Simulation summary

When W2Mo2S7Se (Pm) (-2.4% biaxial strain in the (001) plane, other dimensions held) is calculated with GFN1-xTB (tight binding) (remark: doubtful: it relaxed to a cell whose proportions differ from the given one's by over 8%), the hole mass (harmonic mean over directions) is 0.920 m_e, the energy relative to the unstrained cell is 13.84 meV/atom and the mean in-plane stress, positive in tension is -5.530 GPa.